## KRbGeI4 (space group I4mm)
r2SCAN+rVV10 results
distance to the next valence band: 1.07 eV

## Pa2Ag2BaO7 (space group Immm)
DFT-r2SCAN results
distance to the next valence band: 0.14 eV

## CoMgKH6 (space group P312)
DFT-r2SCAN results
distance to the next valence band: 0.01 eV

## ZnCdMg2O4 (space group I-42m)
DFT-r2SCAN results
distance to the next valence band: 0.00 eV

## C6H10N4 (space group P21/c)
r2SCAN+rVV10 results
distance to the next valence band: 0.00 eV

## CdNaPSe4 (space group I-4)
r2SCAN+rVV10 results
distance to the next valence band: 0.23 eV

## AgYBaS3 (space group C2/m)
r2SCAN+rVV10 results
distance to the next valence band: 0.49 eV

## Ba3MgTa2O9 (space group P-3m1)
DFT-r2SCAN results
distance to the next valence band: 0.00 eV

## BiTeI (space group P63mc)
r2SCAN+rVV10 results
distance to the next valence band: 0.16 eV

## SnSe2 (space group I-42d)
r2SCAN+rVV10 results
distance to the next valence band: 0.11 eV

## cubic vacancy-ordered double perovskite Rb2TeI6
r2SCAN+rVV10 results
distance to the next valence band: 0.00 eV

## C26H20N2 (space group C2)
r2SCAN+rVV10 results
distance to the next valence band: 0.22 eV

## Sn2Ca6NH (space group Fm-3m)
DFT-r2SCAN results
distance to the next valence band: 0.00 eV

## Li10Se4S (space group R-3m)
DFT-r2SCAN results
distance to the next valence band: 0.00 eV

## KNaO (space group P4/nmm)
DFT-r2SCAN results
distance to the next valence band: 0.00 eV

## Cs4TeS (space group P4/mmm)
r2SCAN+rVV10 results
distance to the next valence band: 0.00 eV